{"formula": "Cu5Se3", "sg": "Pmmn", "xc": "r2SCAN+rVV10", "average volume per atom [Å³/atom]": 16.8}
{"formula": "AgAlTe2", "sg": "Pmc21", "xc": "DFT-r2SCAN", "bulk modulus [GPa]": 46}
{"formula": "FeF3", "sg": "Pmma", "xc": "r2SCAN+U", "ΔHf [eV atom⁻¹]": -2.48, "experimental value": "FeF3 (R-3c): formation enthalpy -1045 kJ/mol (298 K)"}
{"formula": "TlCaCd4O(OH)6F5(11-2)", "sg": "Pm", "xc": "r2SCAN+rVV10", "surface formation energy [J/m²]": 0.71}
{"formula": "Ba5Ir2O10", "sg": "C2221", "xc": "DFT-r2SCAN", "shear modulus [GPa]": 32, "Young's modulus E [GPa]": 82}
{"formula": "MgBeW2N4", "sg": "R3m", "xc": "DFT-r2SCAN", "ΔHf [eV atom⁻¹]": -0.95}
{"formula": "LiGaS2(110)", "sg": "I-42d", "xc": "DFT-r2SCAN", "ionization potential (IP) [eV]": 6.33}
{"formula": "Co2Pd3Be4", "sg": "I4/mmm", "xc": "DFT-r2SCAN", "average volume per atom [Å³/atom]": 10.6}